Simulation summary

With HSE06 hybrid DFT, we obtain for a K-on-Ga substitution in monoclinic gallia (charge -1, spin 1/2, on the Ga site with 6 O at a mean 2.00 Å, about C1 symmetry, nucleus: K with 7 O at 2.29 to 2.99 Å, part of the defect, 2.35 Å from the atom with the most spin) (remark: this charge is never the stable one; the isotropic part lacks core polarization) a ³⁹K hyperfine coupling, principal component smallest in absolute value of 4.10 MHz, a ³⁹K hyperfine coupling, principal component of middle absolute value of 4.13 MHz and a ³⁹K hyperfine coupling, principal component largest in absolute value of 18.7 MHz.